DFT results

formula	symmetry	method	result
Ba<sub>2</sub>Fe<sub>6</sub>O<sub>11</sub>	No. 58	r2SCAN+U	electron effective mass m<sub>e</sub>* along the a direction 22 m_e
Sr<sub>3</sub>PdIn<sub>3</sub>Ge<sub>2</sub>	No. 189	r2SCAN meta-GGA	reflectivity at 450 nm 46 %; reflectivity at 550 nm 57 %; reflectivity at 633 nm 60 %; reflectivity at 650 nm 59 %
Li<sub>4</sub>FeH<sub>6</sub>	No. 167	r2SCAN meta-GGA	Fe 3d PDOS per atom integrated over occupied states 7.3; occupied Fe 3d band center relative to the valence band maximum -0.64 eV; H 1s PDOS per atom integrated over occupied states 1.4; occupied H 1s band center relative to the valence band maximum -3.77 eV
Nb<sub>6</sub>BiSb	No. 200	r2SCAN meta-GGA	Sb 5s PDOS per atom integrated over occupied states 1.3; mean energy of the filled antimony 5s states measured from the Fermi level -10.62 eV; Sb 5p PDOS per atom integrated over occupied states 3.3; mean energy of the filled antimony 5p states measured from the Fermi level -4.21 eV
Sr<sub>2</sub>Ca<sub>2</sub>Pt<sub>3</sub>	No. 166	r2SCAN meta-GGA	nearest-neighbour bond length d(Ca–Pt) 2.98 Å; nearest-neighbour bond length d(Sr–Pt) 3.07 Å
Sn<sub>2</sub>VF<sub>6</sub>	No. 12	r2SCAN+U+rVV10	largest local spin moment inside an integration sphere 2.23 Bohr magnetons
Ti<sub>4</sub>NiRh	No. 123	r2SCAN meta-GGA	imaginary part of the interband dielectric function at 3 eV 15; imaginary part of the interband dielectric function at 5 eV 10
CuHgPdO4	Imma	r2SCAN meta-GGA	electron effective mass m<sub>n</sub>* (density of states) 0.45 m_e; N<sub>c</sub> at room temperature 7.5e+18 cm⁻³; gap to the next-higher conduction band in the same spin channel 0.34 eV; m<sub>h</sub> 4.5 m_e; m<sub>h</sub>* (DOS) 5.6 m_e; valence band effective density of states N<sub>v</sub> at room temperature 3.3e+20 cm⁻³
(NH<sub>4</sub>)<sub>2</sub>Co(H<sub>2</sub>P<sub>2</sub>O<sub>7</sub>)<sub>2</sub>·2H<sub>2</sub>O	No. 2	r2SCAN+U+rVV10	main component V<sub>zz</sub> of the EFG tensor at N 0.39 ×10²¹ V/m²; asymmetry parameter η of the N EFG tensor 0.88; magnitude of the N quadrupole coupling constant 0.191 MHz; highest ν<sub>NQR</sub>(N) 0.185 MHz; main component V<sub>zz</sub> of the EFG tensor at Co -10.1 ×10²¹ V/m²; asymmetry parameter η of the Co EFG tensor 0.55
CaIrCu	No. 74	r2SCAN meta-GGA	average Bader charge of Ca 1.33 e; average Bader charge of Ir -1.14 e; average Bader charge of Cu -0.20 e
Fr<sub>2</sub>Be<sub>3</sub>S<sub>4</sub>	No. 72	HSE06 hybrid DFT	computed direct gap E<sub>g</sub>^dir 3.99 eV; bandgap calculated with spin–orbit coupling (SOC) 3.82 eV; computed smallest direct gap including spin–orbit coupling (SOC) 3.99 eV
La6InSb	P4/mmm	r2SCAN meta-GGA	width of the hyperbolic frequency range 0.00 eV; mean imaginary dielectric constant ε₂ due to interband transitions at wavelengths of 800 to 2500 nm 48
Ca2Pt4InGa3	P-4m2	r2SCAN meta-GGA	L* (CIELAB colour) 86; CIELAB red-green coordinate a* -4; CIE 1976 b* coordinate 14; C*<sub>ab</sub> 15
BaSrIn	No. 62	r2SCAN meta-GGA	imaginary part of the interband dielectric function at 3 eV 7.5; imaginary part of the interband dielectric function at 5 eV 4.1
ZrSnS2	R-3m	r2SCAN meta-GGA	reflectivity at 450 nm 43 %; reflectivity at 550 nm 40 %; reflectivity at 633 nm 48 %; reflectivity at 650 nm 48 %
Li<sub>4</sub>ZnBr<sub>6</sub>	No. 9	r2SCAN+rVV10	nearest-neighbour bond length d(Zn–Br) 2.35 Å; nearest-neighbour bond length d(Li–Br) 2.54 Å